Computed values

compound; space group; method; remark; highest zone-center phonon [cm-1]
F₆MnNaRb₂; I4/mmm; r2SCAN+U; without LO-TO splitting; 554